DFT results

hybrid DFT (HSE06) predicts that the $\mathrm{Al_{Si}}$ defect in α-quartz silica (space group P3$_{2}$21) (charge 0, spin 1/2, about C1 symmetry, nucleus: Al with 4 O at 1.69 to 1.83 Å, part of the defect, 1.83 Å from the atom with the most spin) (remark: HSE06, which gave the structure, may spread the hole too far; the isotropic part lacks core polarization) has an a$_{iso}$(²⁷Al) of -23.4 MHz and a ²⁷Al anisotropic hyperfine constant b (A∥ = a + 2b) of 0.76 MHz.
hybrid DFT (HSE06) predicts that O hopping between interstitial positions in zinc-blende aluminum arsenide (path: the lowest for long-range travel, charge -2) (remark: a rival form or path lies close; not checked against measurements) has a ΔP$_{min}$, lowest principal value of the transition-state elastic dipole tensor less the orientational average of the ground-state one (P > 0 for expansion) of -9.3 eV, an intermediate principal value of the saddle-point elastic dipole tensor relative to the orientation-averaged ground state (positive = expansive) of -7.3 eV and a max. principal value of the migration dipole tensor, transition state minus orientational average of the ground state (> 0 for expansion) of 9.8 eV.
DFT (r2SCAN) predicts that Re at the coincidence interface of Mo(110) with Ta-terminated WC-type TaN(0001) (one solute atom per 1.05 nm², matched at 15:14 surface cells, rotated by 0.4°, TaN strained by 1.4% and -0.7%) (remark: not checked against measurements; an idealized interface, with no sites tried inside the TaN; the host has moments that may be an artifact) has a free-surface segregation energy of a substitutional solute in bulk molybdenum, segregated to the TaN fracture surface (negative if bound) of 0.67 eV.
RPBE//rev-vdW-DF2 gives NH$_{3}$ adsorbed on (111)-oriented rhodium after prior adsorption of 1.3 C₅H₅ groups per nm² (1.57 nm² cell) (remark: the same calculation in rev-vdW-DF2 missed its lab check on clean surfaces) an E$_{ads}$ (negative if bound) of -0.42 eV.
transition-state theory on ωB97M-V//r2SCAN+rVV10 gives the reaction O-H* + Zr(NMe2)4 → O-Zr(NMe2)3* + HNMe2 (Zr(NMe2)4 = tetrakis(dimethylamido)zirconium) on amorphous Al$_{2}$O$_{3}$ with 7.2 OH per 100 Å² of surface (1.11 nm² cell, gas at 10 Pa) (remark: r2SCAN+rVV10 missed its lab check on sticking probabilities; crowded by its periodic images; one patch of a glass that a learned potential made; the slab has a lower form) a log k$_{b}$ (base 10, backward reaction, s⁻¹) at 250 °C of 3.5 and a log10 of the reaction probability at 250 °C of 0.0.
hybrid DFT (HSE06) gives the $\mathrm{Zn_{In}}$ defect in bixbyite indium oxide (charge +1, spin 1, on the In site with 6 O at a mean 2.19 Å, about C2 symmetry, nucleus: In with 6 O at 2.13 to 2.29 Å, 4.79 Å from the atom with the most spin, mean of 2 alike) (remark: a lower, rearranged state exists) an atomic spin population (Voronoi partitioning) of 0.000 electrons, a local s-channel spin population (PAW-sphere projection) of -0.002 electrons and a d-projected spin magnetization within the atom's PAW sphere of 0.002 electrons.
DFT (r2SCAN) predicts that the $\mathrm{Cl_{i}}$ defect in cuprite (cuprous oxide) has a d$_{min}$(Cl–Cu), q = 0 of 2.25 Å and a d$_{min}$(Cl–Cu), q = -1 of 2.40 Å.
r2SCAN+rVV10 gives α-MoO$_{3}$(010) following HF adsorption on the bare surface to θ = 0.8 nm⁻² (1.29 nm² cell) (remark: the slab may be too thin) a HOMO level of the slab's upper half relative to vacuum of -8.88 eV and a conduction band minimum of the slab's upper half relative to vacuum of -6.55 eV.
PBEsol + Kubo-Greenwood gives randomly placed Si atoms on Ti sites in titanium monosilicide (space group Pnma) (6.2 per 100 lattice sites, or 12% of the Ti sites, atoms at rest, averaged over directions) (remark: not checked against measurements; may be somewhat high, as the method gives the perfect crystal a resistivity too; the host has few or slow carriers, so it may be off severalfold; many defects may have changed form on relaxing) a residual electrical resistivity of 160 uOhm cm and a residual resistivity per unit defect concentration of 26 μΩ cm per % of sites.
r2SCAN on r2SCAN+rVV10 geometries gives Y_Al–O_N pair at the 180° (11-20) domain wall in wurtzite AlN (the armchair inversion boundary, charge +1, defect at (0.333, 0.667, 0) and (-0.333, 0.333, 0) of the non-polar parent's cell, one defect per 107 Å² of wall) (remark: not checked against measurements; uncorrected for its images' field, which can attract the wall) a defect-to-DW binding energy (positive means attraction) of 0.103 eV and a magnitude of the energy change of the defect from one domain to the other of 0.000 eV.
DFT (r2SCAN) gives a-In-Ga-Zn-O (In:Ga:Zn = 5:1:3) containing an O_i defect (at a site where it rests at charge 0 as a peroxide ion, with O bonded to In at 2.17 Å, In at 2.21 Å, and O bonded to Zn at 2.00 Å, Zn at 2.07 Å, Zn at 2.19 Å) (remark: a learned potential made the glass; not checked against measurements, and a related check on crystals missed; the RPA puts such levels lower in energy; one site in one model) an E$_{CBM}$ - E(0/2-) of 0.79 eV.
DFT (r2SCAN) predicts that an O atom (bonded to 2 In, 1 Ga and 1 Zn; to 1 In, 1 Ga and 1 Zn without the defect; 3.54 Å from the defect) at interstitial H (charge -1; as a hydroxyl; nearest metals Ga at 2.4 Å, In at 2.5 Å, In at 2.7 Å, In at 2.9 Å and In at 3.1 Å) in amorphous InGaZnO$_{4}$ (a-InGaZnO$_{4}$) (remark: such values missed their lab check; a learned potential made the glass; metals trap two of the electrons, and in HSE06 such forms are almost never as stable as charge +1; includes a lasting rearrangement of the glass; the sign means little, as η is near 1) has a ¹⁷O quadrupole coupling constant (C_Q) of -3.12 MHz and an asymmetry parameter of the nuclear quadrupole interaction of 0.92.